Calculated properties

compound & space group & case & method & remark & γ$_{surf}$ [J m⁻²] \\
\hline
ZrTiCoSi$_{2}$(100) & I-4m2 & thickness t = 3.8 Å & r2SCAN & doubtful: it includes the strain energy of another functional's geometry & 1.81 \\